{"formula": "Ru(0001) with a quarter monolayer of atomic oxygen adsorbed at hcp hollows in a (2×2) arrangement", "case": "surface Ru atom (bonded to 2 H, O and 9 Ru; 1.1 Å below the adsorbate-free surface's top heavy atom) beside reacted SiH3(NMe2) (split into C2H7NSi (on Ru) and 2 × H (on Ru)), coverage 0.99 per nm²", "xc": "PBEsol ΔSCF on r2SCAN+rVV10 geometries", "remark": "its lab check passed, but had no case like this; other products may be lower", "Ru 3d5/2 BE (vs. E_F, one-point calibration to experiment) [eV]": 279.97, "Ru 3d5/2 CLS relative to the substrate component [eV]": -0.02}